Computed values

1. bilayer of boron phosphide on MoSSe (Se-Mo-S from the bottom) midway between AbA Bc and AbA Ca stacking, site order bottom to top, uppercase = anion, coherently strained layers: DFT-LDA (remark: not checked against measurements) E − E(AbA Bc) 28.98 meV per unit cell, vertical distance between the nearest atomic planes of adjacent layers 3.355 Å, electrostatic potential step Δφ across the slab (vacuum above minus below) -479.7 mV
2. bilayer of boron phosphide on WSSe (S-W-Se from the bottom) with its upper layer shifted 1/6 of the cell's long diagonal from AbA Ab stacking, sites lettered from the bottom, anions in capitals, strained to a common lattice, AbA Bc is at 1/3: r2SCAN+rVV10 (remark: not checked against measurements) E − E(AbA Bc) 29.80 meV per unit cell, vertical distance between the nearest atomic planes of adjacent layers 3.675 Å, electrostatic potential step Δφ across the slab (vacuum above minus below) 780.2 mV